First-principles data

monoclinic Ba4SbICl4 (space group No. 8)
functional: r2SCAN
remark: without LO-TO splitting
top optical phonon: 187 cm-1

orthorhombic FrNa4Br5 (space group No. 71)
functional: r2SCAN
remark: without LO-TO splitting
top optical phonon: 185 cm-1

tetragonal SrLa2S2H4 (space group No. 139), in the unit cell of SrAc2S2H4
functional: SevenNet-0 (machine-learned potential)
remark: without LO-TO splitting
top optical phonon: 864 cm-1

Mg2Au3Sb (space group P-3m1)
functional: HSE06
remark: without LO-TO splitting
top optical phonon: 235 cm-1

monoclinic MgHg5SSe5 (space group No. 8)
functional: SevenNet-0 (machine-learned potential)
remark: without LO-TO splitting
top optical phonon: 273 cm-1

tetragonal FeCoNi2 (space group No. 123), under biaxial strain of +1% in the (001) plane
functional: PBEsol
remark: without LO-TO splitting
top optical phonon: 281 cm-1

trigonal CsLaMo2O8 (space group No. 164)
functional: MACE-MPA-0 (machine-learned potential)
remark: without LO-TO splitting
top optical phonon: 910 cm-1

orthorhombic ordered InAs0.75Sb0.25 (space group No. 38)
functional: PBEsol
remark: without LO-TO splitting
top optical phonon: 211 cm-1